First-principles data

Q: What does r2SCAN give for Y4Rh12Si (Im-3m)?
A: The shortest Rh–Si bond length is 2.30 angstrom, the nearest-neighbour spacing d(Rh–Rh) is 2.73 angstrom and the shortest Y–Rh bond length is 2.90 angstrom.

Task: estimate the r2SCAN result for PrCo₂P₂ (#139).
Answer: interband imaginary permittivity ε″ at 0.5 eV 40, interband imaginary permittivity ε″ at 0.75 eV 40, interband imaginary permittivity ε″ at 1 eV 27, interband imaginary permittivity ε″ at 1.25 eV 17, interband imaginary permittivity ε″ at 1.5 eV 14 and interband imaginary permittivity ε″ at 2 eV 11

Task: estimate the r²SCAN+U shifted to the HSE06 gap result for NiTaO₄ (#13).
Answer: computed optical absorption onset relative to E_g 0.33 eV, lowest photon energy with direct absorption coefficient α_dir ≥ 10 μm⁻¹ 1.95 eV, 589 nm absorption coefficient due to k-conserving transitions 20 per μm and maximum theoretical PV efficiency for a 0.5-micrometer-thick absorber (direct absorption only) 19.7 %

Q: What does r2SCAN give for Ta₃W₂Ir (#123)?
A: The enthalpy of formation is -0.3 eV/atom.

Q: What does r²SCAN+rVV10 give for Cs₃PrPm₂S₆ (#12)?
A: The electron effective mass m* is 0.50 m_0.

Q: What does HSE06 give for RbK₂Mg₂Cl₇ (#139)?
A: The computed minimum direct band gap is 6.51 eV and the computed energy gap including spin-orbit interaction is 6.18 eV.

Task: estimate the r²SCAN+U+rVV10 result for RbTlNiBr₆ (#149).
Answer: ⟨V_Bader⟩(Rb) 29.3 Å^3, ⟨V_Bader⟩(Tl) 19.5 Å^3, ⟨V_Bader⟩(Ni) 11.2 Å^3 and ⟨V_Bader⟩(Br) 37.7 Å^3

Task: estimate the r²SCAN+rVV10 result for Ba₄GaBi₄ (#137).
Answer: magnitude of the Ga quadrupole coupling constant 2.52 MHz, highest NQR transition frequency for Ga 1.26 MHz, V_zz(Bi) 55.7 ×10²¹ V/m², EFG asymmetry parameter η at the Bi site 0.17, magnitude of the Bi quadrupole coupling constant 569 MHz and highest NQR transition frequency for Bi 94.5 MHz

Q: What does r2SCAN give for Sr₂Mg₃In₂ (#12)?
A: The bulk resistivity times mean free path along the axis where the product is largest is 30.8 ×10⁻¹⁶ Ω m² and the transport spin polarization is 10 %.

Q: What does r²SCAN+rVV10 give for YMgAlSe₄ (#74)?
A: The V/N is 25 A^3/atom.

Task: estimate the r2SCAN result for Ag₂HgSiSe₂S₂ (#5).
Answer: modulus of rigidity 14.1 GPa, Young's modulus 38.7 GPa, Poisson's coefficient ν 0.37, D_calc 5.79 g cm⁻³, bulk modulus B 48.5 GPa and elastic anisotropy (universal index) 0.45

Q: What does r²SCAN+rVV10 give for Sr₄GaP₄ (#137)?
A: The plasma energy ħω_p is 1.77 eV, the Fermi-surface rms average of v_F is 2.38 ×10⁵ m/s, the product of resistivity and mean free path is 39.8 ×10⁻¹⁶ Ω m², the min. plasma freq. is 1.67 eV, the ħω_p (max) is 1.81 eV and the best-axis ρλ is 37.3 ×10⁻¹⁶ Ω m².

Task: estimate the r2SCAN result for Ca₄CrN₄ (#2).
Answer: mean Cr spin magnetic moment including the spin polarization it induces 2 μ_B

Q: What does r2SCAN give for CaPtZnGa₂ (#44)?
A: The bulk resistivity times mean free path along the axis where the product is largest is 12.6 ×10⁻¹⁶ Ω m².

Task: estimate the r2SCAN result for Sc₃Mn₂Co₇ (#166).
Answer: elastic modulus c11 189 GPa, elastic modulus c12 122 GPa, elastic modulus c13 92.2 GPa, elastic modulus c33 233 GPa, elastic modulus c44 47.0 GPa and elastic modulus c14 18.8 GPa

Task: estimate the HSE06 result for CaZnAsI (#166).
Answer: computed minimum direct band gap 1.51 eV, computed energy gap including spin-orbit interaction 1.38 eV and computed smallest direct gap including spin–orbit coupling (SOC) 1.38 eV

Task: estimate the r2SCAN result for V₄CP₂N (#164).
Answer: interband imaginary permittivity ε″ at 0.5 eV 81, interband imaginary permittivity ε″ at 0.75 eV 57, interband imaginary permittivity ε″ at 1 eV 39, interband imaginary permittivity ε″ at 1.25 eV 28, interband imaginary permittivity ε″ at 1.5 eV 24 and interband imaginary permittivity ε″ at 2 eV 22

Task: estimate the r²SCAN+rVV10 result for Ag₃GeTe₄ (#121).
Answer: modulus of rigidity 9.7 GPa, Young's modulus 27.2 GPa, Poisson's coefficient ν 0.41, D_calc 6.17 g cm⁻³, bulk modulus B 49.0 GPa and elastic anisotropy (universal index) 1.2

Q: What does r²SCAN shifted to the HSE06 gap give for K₃CmF₈ (#139)?
A: The refractive index extrapolated to infinite wavelength is 1.82, the high-frequency dielectric constant ε_∞ is 3.31, the RI at 589 nm is 1.63, the birefringence Δn at long wavelengths is 0.095, the optical anisotropy Δn (589 nm) is 0.889 and the lowest photon energy with direct absorption coefficient α_dir ≥ 1 μm⁻¹ is 1.16 eV.

Task: estimate the r²SCAN+rVV10 shifted to the HSE06 gap result for C₉H₈ClNO₃ (#2).
Answer: refractive index extrapolated to infinite wavelength 1.76, high-frequency dielectric constant ε_∞ 3.10, RI at 589 nm 1.81, birefringence Δn at long wavelengths 0.396, optical anisotropy Δn (589 nm) 0.468 and ν_d 19

Q: What does r2SCAN give for Li2PdPtH6 (R-3)?
A: The real part of the dielectric constant at a wavelength of 633 nm is 0.18 and the Im(ε) at 633 nm is 10.

Q: What does r2SCAN give for CaAu₃Si (#129)?
A: The electron occupation of the 5d subshell per gold atom is 9.7, the centroid of the occupied Au 5d PDOS (E_F = 0) is -5.03 eV, the electron occupation of the 3p subshell per silicon atom is 3.4 and the centroid of the occupied Si 3p PDOS (E_F = 0) is -3.95 eV.

Q: What does r²SCAN+rVV10 give for C₂₁H₂₃NO₅S (#1)?
A: The enthalpy of formation is -0.2 eV/atom.

Q: What does r2SCAN give for HfZr3Sb2 (P-4m2)?
A: The electron occupation of the 5d subshell per hafnium atom is 3.2, the centroid of the occupied Hf 5d PDOS (E_F = 0) is -1.85 eV, the electron occupation of the 4d subshell per zirconium atom is 3.2, the centroid of the occupied Zr 4d PDOS (E_F = 0) is -1.95 eV, the electron occupation of the 5s subshell per antimony atom is 1.4 and the centroid of the occupied Sb 5s PDOS (E_F = 0) is -10.48 eV.